monoclinic (P21/c) HfO2 with Sr on 3.12% of the cation sites and W on 3.12% of the cation sites, stress-free, one quasi-random Hf30SrWO64 cell by r2SCAN+rVV10 => mean Bader charge of Sr 1.58 e, mean Bader charge of Hf 2.72 e, mean Bader charge of W 3.13 e, mean Bader charge of O -1.35 e
reaction 4/15 Ti5Si3(s) + TiF4(g) → 1/5 Ti5Si4(s) + 4/3 TiF3(s) by r2SCAN+rVV10//rev-vdW-DF2 (remark: this method missed its lab check, putting depositions too far uphill) => electronic reaction energy -2.13 eV, reaction free energy with each gas at 1 bar (200 °C) -1.18 eV, reaction free energy with each gas at 1 bar (300 °C) -0.99 eV, reaction free energy with each gas at 1 bar (400 °C) -0.80 eV
a C dangling bond (backed by three Si) with added OH near the interface of Al2O3 on 4H-SiC(0001), 1.0 Å into the 4H-SiC from interface 2, the C face, (000-1), of 4H-SiC against Al2O3 by HSE06 (remark: one site in one model; its depth differs with its charge) => net spin moment (charge state 0) 0.00 μB
a-In-Zn-O (cation ratio In:Zn = 1:2), Zn atom (bonded to 4 O; 3.42 Å from the defect) at an O vacancy (charge 0; the missing O was bonded to 4 Zn; nearest metals Zn at 1.4 Å, Zn at 1.6 Å, Zn at 1.7 Å, Zn at 2.3 Å and Zn at 3.1 Å) by r2SCAN (remark: such values missed their lab check; a learned potential made the glass) => quadrupole coupling C_Q of ⁶⁷Zn -6.1 MHz, field-gradient asymmetry η 0.73
ferroelectric orthorhombic hafnium dioxide, Sc(Hf)-Zr(Hf) pair, q = 0, S = 1/2, approximately C1 symmetry by DD-PBE0 on HSE06 geometries (remark: the electron may be partly the host's own) => net spin on all the Hf atoms -0.03 electrons, net spin on all the O atoms 1.04 electrons, net spin on all the Sc atoms -0.01 electrons, net spin on all the Zr atoms 0.00 electrons
sapphire (aluminium oxide), F(O)-La(Al) pair, charge +1, atom: O with 3 Al at 1.84 to 1.92 Å and 1 La at 2.47 Å, 2.5 Å from the defect by r2SCAN => Bader charge of O (ground state) -1.62 e, change in the Bader charge of O (from the perfect crystal) 0.05 e
reaction 2 Ni(iPr-dad)2(g) + 1/2 Si2Cl6(g) → Ni2Si(s) + 4 CH3CN(g) + 6 C2H4(g) + 4 C2H2(g) + 4 HCN(g) + 13/2 H2(g) + 3 HCl(g), iPr-dad: 1,4-diisopropyl-1,4-diazabutadiene by ωB97M(2) with measured sublimation enthalpies and rev-vdW-DF2's formation energy of the solid (remark: the same calculation in ωB97M-V missed its lab check) => reaction enthalpy at 298 K 22.63 eV
half-monolayer (2×1) phase of O in triply coordinated sites on W(110), S atom (in SH; bonded to H, and to 3 W of the surface) of the adsorbed product of the step H2S → SH* + H* (H2S dissociates at a bond to H), coverage = 0.88/nm2 by RPBE ΔSCF on r2SCAN+rVV10 geometries (remark: its lab check passed, but had no case like this; the product may have lower forms) => core-level S 2p3/2 binding energy (from the Fermi level, calibrated to one measured line) 162.40 eV
hafnium orthosilicate (HfSiO4) [#141], P(Si)-Y(Hf) pair, charge -1, spin 1/2, about C1 symmetry, nucleus: Si with 4 O at 1.62 to 1.63 Å, 5.47 Å from the atom with the most spin by DD-PBE0 on HSE06 geometries (remark: this charge is never the stable one; the isotropic part lacks core polarization) => isotropic ²⁹Si hyperfine coupling a -1.81 MHz, axial ²⁹Si hyperfine coupling b (A∥ = a + 2b) -0.23 MHz
bare Mo(110) surface, C atom (in CH3O; bonded to 3 H and O) of reacted Si(nPr)(OMe)3 (split into C5H13O2Si (on Mo) and CH3O (on Mo)), coverage = 0.65/nm2 by RPBE ΔSCF on r2SCAN+rVV10 geometries (remark: not checked against measurements; other products may be lower) => core-level C 1s binding-energy shift (relative to C bonded to 3 H and O in gaseous Si(nPr)(OMe)3, a mean over 3 such atoms, after adding the adsorbate-free surface's work function) -1.50 eV
polar o-HfO2 co-doped on the cation sublattice with Ga (9.38%) and V (9.38%), cell and ions relaxed to zero stress, single Hf26Ga3V3O64 SQS cell, single-domain state, 1 along the long axis, 3 along P measured from the fluorite phase by r2SCAN+rVV10 (remark: not checked against measurements; functionals disagree widely) => piezoelectric constant d33,f of a clamped film (along c) -4.07 pm/V
a shorted capacitor of polar (Pca21) Hf0.5Zr0.5O2 (001) between Mo(110) electrodes, 8 cation planes thick, ordered alloy, bcc Mo strained to fit the film, abrupt single-domain model, polarization counted from cubic fluorite by LDA on r2SCAN+rVV10 geometries (remark: not checked against measurements) => out-of-plane electric field in the film (negative if it opposes the polarization) -0.4 MV/cm
a-SiOCN containing 11 at.% H (Si40O40N18C10H14 cell), reaction Si-O + HBr → Si-Br + H-O of one molecule with one Si-O bond, reaction product at one 1.63 Å bond chosen for a low-energy saddle point, where the attacked Si had 4 O neighbours and the leaving O had 2 Si, its other bond lying at 144° to this one by r2SCAN+rVV10 (remark: the glass is a bond-switching model) => distance from the attacked Si to the leaving O 2.92 Å, distance from the attacked Si to the molecule's Br 2.24 Å, distance from the molecule's Br to the transferred H 2.85 Å, distance from the leaving O to the transferred H 0.97 Å
Ir(C2H4)2Cp adsorbed on Ir(111) precovered with 5.6 NH per nm², slab area 1.61 × 10⁻¹⁴ cm² per cell by rev-vdW-DF2 (remark: this method missed its lab check on clean surfaces; the search may have missed a lower arrangement of the layer) => formation energy (against Ir(C2H4)2Cp(g)) -0.91 eV
wurtzite GaN with Li on 8.33% of the cation sites and P on 8.33% of the cation sites, stress-free, one quasi-random Ga40Li4P4N48 cell, uniform polarization reversal through the layered hexagonal structure by PBEsol (remark: the same calculation in r2SCAN+rVV10 missed its lab check; real films switch at far lower fields) => intrinsic coercive field from the path's steepest slope (forward) 33.8 MV/cm, intrinsic coercive field from the path's steepest slope (backward) 34.8 MV/cm
amorphous Si3N4 with 4.3 NH2 and 4.3 NH per nm², etch step (*N)2Si(OH)2 + H2O(g) + H2O(g) → (*N)Si(OH)3 + *NH + H2O(g) (H2O breaking the Si-N back bond, with a second H2O as the proton's relay; once the site has reacted with 1 H2O), at the Si that starts bonded to O at 1.65, O at 1.66, N at 1.74 and N at 1.74 Å, whose 1.74 Å bond breaks, 1.16 nm² cell by HSE06-D3(BJ)//r2SCAN+rVV10 (remark: r2SCAN+rVV10 missed its lab check on barriers; its edge-sharing tetrahedra may be unusually reactive; one patch of a glass that a learned potential made; one site of one small amorphous model; the surface is metastable, as it has a lower form) => activation barrier (from the adsorbed state) 1.49 eV, transition-state energy (relative to the separated reactants) 0.35 eV, reverse barrier (from the adsorbed products) 0.91 eV
a-In-Zn-O (cation ratio In:Zn = 5:1), O atom (bonded to 4 In; 3.39 Å from the defect) at interstitial H (charge -1; as H on metal; nearest metals In at 1.8 Å, In at 1.9 Å, Zn at 2.2 Å, Zn at 3.5 Å and In at 3.5 Å) by LAK on r2SCAN geometries (remark: such values missed their lab check; a learned potential made the glass; usually not the lowest form at this charge; the sign means little, as η is near 1) => quadrupole coupling C_Q of ¹⁷O 2.13 MHz
a-SiO2 terminated by OH at an areal density of 4.1 nm⁻², band of the rock of CH3 bonded to C (mixed with the C-C stretch of CH3 bonded to C; 2 modes per cell) at the reacting site before the step O-H* + O-Ru(EtCp)* → (O)2Ru* + EtCpH (earlier: Ru(EtCp)(dmpd) binds at O-H and loses dmpd as Hdmpd; dmpd = 2,4-dimethylpentadienyl), computational cell 1.5 nm² in area by r2SCAN+rVV10 (remark: such values missed their lab check in r2SCAN+rVV10; one small patch, and a learned potential made the glass) => harmonic wavenumber (intensity-weighted mean) 1078 cm-1, harmonic wavenumber with D in place of H 894 cm-1
niobium segregated at the Ru(0001)∥O-terminated α-quartz SiO2(0001) coincidence interface, one solute per 0.82 nm² of interface, lattice-matched at 13:4 surface cells with a 13.9° twist, mismatch strain of -0.9% and -0.9% taken up by SiO2 by PBEsol (remark: the same calculation in r2SCAN missed its lab check; an idealized interface, with no sites tried inside the SiO2; may depend strongly on the coverage; the fracture surfaces are metastable; the bare oxygen-rich face may have a lower form) => Rice-Wang change in the work of separation per solute atom (negative if embrittling) (solute on the Ru fracture surface) 1.80 eV
Si–N bond scission by N(CH3)4⁺/OH⁻ in water for the Si(NH2)F2-N(SiH3)2 cluster model of silicon nitride, reactants plus 3 explicit H2O, preformed etchant complex conc. 1 M, associative mechanism by ωB97M-V/C-PCM//B3LYP-D4 (remark: this method missed its lab check; in ωB97M-V/SMD it lies below a neighboring minimum, so is no barrier from that side) => Gibbs energy of the third transition state relative to the separated reactants (H transfer, 25 °C) -10.2 kJ/mol
[Mn(H2O)6]³⁺(aq) + C2H6O7P2²⁻(aq) ⇌ [Mn(C2H6O7P2)(H2O)4]⁺(aq) + 2 H2O, ligand, in any protonation state: 1-hydroxyethane-1,1-diphosphonate by LC-ωPBE-D3(BJ)/SMD//B3LYP-D4 with no outer waters (remark: the same calculation in ωB97M-V/SMD missed its lab check; the method's mean absolute error on like measurements is 10.4 log units) => log10 of the binding constant at 25 °C 31.2
OH/Si(111) at 1 ML coverage (one OH atop each surface Si), band of the O-H stretch of OH bonded to Hf and Si (2 modes per cell) at the reacting site after the step O-H* + HfCl4 → O-HfCl3* + HCl, computational cell 1.2 nm² in area by r2SCAN+rVV10 (remark: an idealized termination; the product may have lower forms) => harmonic wavenumber (intensity-weighted mean) 3677 cm-1, anharmonic wavenumber (Morse estimate) 3485 cm-1, harmonic wavenumber with D in place of H 2676 cm-1
tungsten monocarbide (WC) [#187], gold impurity atoms dissolved, chemical-potential range limited by precipitation of the pure elements or by vacancies forming spontaneously, without other compounds as competing phases by RPBE on r2SCAN geometries (remark: the same calculation in r2SCAN missed its lab check; this route is in doubt) => equilibrium activation energy of diffusion by C vacancies, from its most stable site (W-rich) 8.77 eV, equilibrium activation energy of diffusion by C vacancies, from its most stable site (C-rich) 9.98 eV
intermediate complex on the reactant side of the transition state for the gas-phase insertion SnCl2 + GeH2 → Sn(GeH2Cl)Cl, calculated as a singlet by PBE0-D3(BJ)//ωB97X-D3(BJ) (remark: not checked against measurements) => enthalpy at 298 K relative to the separated reactants -129.3 kJ/mol
triniobium aluminide (Nb3Al) [#223], freestanding 1.01-nm-thick (110)-oriented thin film, 11 atomic layers thick, Nb surface and Al subsurface layers on each side, 0.92 Å apart before relaxation by r2SCAN (remark: not checked against measurements; magnetic here, unlike the bulk, perhaps spuriously) => excess energy over the bulk crystal (0 K, surplus atoms referred to Al metal) 0.436 eV/atom, excess energy per nominal surface area (0 K, surplus atoms referred to Al metal) 2.00 J/m²
amorphous phase of In-Ga-Zn-O with 5:1:6 cation stoichiometry, O atom (bonded to 2 In and 2 Zn; 2.88 Å from the defect) at an O vacancy with one H 2.6 Å away (charge -1; as H on metal; the missing O was bonded to 2 In and 2 Zn; the metals nearest to the vacant site are In at 1.6 Å, In at 1.9 Å, Zn at 2.6 Å, Zn at 2.7 Å and Zn at 2.9 Å) by HSE06 on r2SCAN geometries (remark: such values missed their lab check; a learned potential made the glass; it may ionize in a larger cell; metals trap two of the electrons, and in HSE06 such forms are almost never as stable as charge +1) => quadrupole coupling C_Q of ¹⁷O 1.71 MHz
gaseous Mg2(hmds)2(C4H9)2 (C4H9 has SMILES [CH2-]CCC), from the C2/c structure with 2 formula units per primitive unit cell by rev-vdW-DF2 => dipole moment 0.42 D, mean Mg-C bond length 2.128 Å, mean Mg-N bond length 2.122 Å, mean bridged Mg-Mg distance 2.922 Å
first intermediate in the aqueous cleavage of the Si-O bond of SiF3-OTi(OH)3 (a cluster model of a silicate of Ti) by OH⁻, 3 further explicit waters, etchant at 1 mol/L, associative path; at this point: adduct by B3LYP-D4/C-PCM => Si-O distance (bond to the leaving group) 1.651 Å
diamond-cubic germanium [#227], Ga(Ge)-v(Ge) pair, at the measured lattice, charge 0, spin 1/2, about Cs symmetry, nucleus: Ge with 3 Ge at 2.48 to 2.53 Å, 3.58 Å from the atom with the most spin, mean of 2 alike by PBEsol on HSE06 geometries (remark: sensitive to the k-mesh) => net spin on the atom (in its Voronoi cell) 0.029 electrons
(110)-oriented GaSb with a clean surface, etch step (*Br)(*SbH)GaBr2 → the surface without it + GaBr3(g) (GaBr3 leaving; once the site has reacted with 3 HBr), periodic surface cell, 1.58 nm² in area by r2SCAN+rVV10 => zero-point correction to the reaction energy (to the separated products) -0.02 eV
Al(CH3)2 adsorbed on Al/Ni-terminated NiAl(110) precovered with 1.2 iPr-amd per nm², 1.64 nm² cell, iPr-amd: N,N'-diisopropylacetamidinate by r2SCAN+rVV10//rev-vdW-DF2 (remark: the same calculation in rev-vdW-DF2 missed its lab check on clean surfaces) => formation energy (against Al(s), CH4(g) and H2(g)) 0.27 eV
disilicon dinitride oxide (Si2N2O) [#36], Mn(Si), charge -2, spin 5/2, about C1 symmetry, nucleus: Si with 3 N at 1.64 to 1.75 Å and 1 O at 1.65 Å, 3.01 Å from the atom with the most spin, mean of 2 alike by r2SCAN on HSE06 geometries => net spin on the atom (in its Voronoi cell) 0.015 electrons